[DFT-PBEsol] KHg2 [Imma], neutral Hg vacancy, 24-atom cell: electronic DOS in a window of about ±0.4 eV centered on the Fermi energy = 0.448 states/eV per atom
[DFT-r2SCAN] Ge3Si2C [P3m1, no. 156]: electronic DOS in a window of about ±0.4 eV centered on the Fermi energy = 0.085 states/eV per atom
[DFT-PBE] LiPt [Pm-3m]: electronic DOS in a window of about ±0.4 eV centered on the Fermi energy = 0.399 states/eV per atom
[GFN1-xTB (tight binding)] CuBr2 [C2/m, no. 12], Al incorporated on the Cu sublattice (Al_Cu), 25% Al-doped, under -0.8% (001) epitaxial strain (remark: doubtful: the average over energy may be far from the value at the Fermi level itself, and can even change the other way): electronic DOS in a window of about ±0.4 eV centered on the Fermi energy = 0.659 states/eV per atom
[DFT-PBEsol] TiSnSe4, Sb substituting for Sn in a sheet, 25% Sb: electronic DOS in a window of about ±0.4 eV centered on the Fermi energy = 0.284 states/eV per atom
[DFT-PBEsol] Li2Si [R-3m, no. 166], Ge incorporated on the Si sublattice (Ge_Si), substitution level 1/8: electronic DOS in a window of about ±0.4 eV centered on the Fermi energy = 0.187 states/eV per atom
[DFT-r2SCAN] WTiO4 [Pmma]: electronic DOS in a window of about ±0.4 eV centered on the Fermi energy = 0.341 states/eV per atom
[DFT-r2SCAN] Sc7Cl10 [C2/m, no. 12], P incorporated on the Cl sublattice (P_Cl) (site 2 of 5), substitution level 1/20: electronic DOS in a window of about ±0.4 eV centered on the Fermi energy = 0.503 states/eV per atom
[DFT-PBE] Bi7Pt4Sb [R3, no. 146]: electronic DOS in a window of about ±0.4 eV centered on the Fermi energy = 0.386 states/eV per atom, energy relative to the composition-weighted average of PtBi2 and PtSb2 in their Pa-3 forms = 4.983 meV per atom
[DFT (LDA)] Pt2SSe2Te [P3m1, no. 156], Cl incorporated on the S sublattice (Cl_S), substitution level 1/4: electronic DOS in a window of about ±0.4 eV centered on the Fermi energy = 0.326 states/eV per atom
[DFT-r2SCAN] TiZrS2Se2 [P-3m1, no. 164], P incorporated on the Se sublattice (P_Se), P doping level: 25%: electronic DOS in a window of about ±0.4 eV centered on the Fermi energy = 0.246 states/eV per atom
[r2SCAN+SOC] Cu2Sb [P4/nmm, no. 129], Ge incorporated on the Sb sublattice (Ge_Sb), substitution level 1/8: electronic DOS in a window of about ±0.4 eV centered on the Fermi energy = 0.288 states/eV per atom
[DFT-PBE] AlAgTe2 [Pm, no. 6], Ni incorporated on the Ag sublattice (Ni_Ag) (site 2 of 4), substitution level 1/8: electronic DOS in a window of about ±0.4 eV centered on the Fermi energy = 0.446 states/eV per atom
[DFT-PBE] orthorhombic PtSi, neutral Si monovacancy (V_Si), supercell of 32 atoms: electronic DOS in a window of about ±0.4 eV centered on the Fermi energy = 0.245 states/eV per atom
[DFT-PBEsol] Os4RbCsO12 [I-4m2, no. 119]: electronic DOS in a window of about ±0.4 eV centered on the Fermi energy = 0.593 states/eV per atom
[DFT-r2SCAN] Ge5C [P3m1, no. 156], neutral interstitial H atom (H_i), supercell of 24 atoms: electronic DOS in a window of about ±0.4 eV centered on the Fermi energy = 0.141 states/eV per atom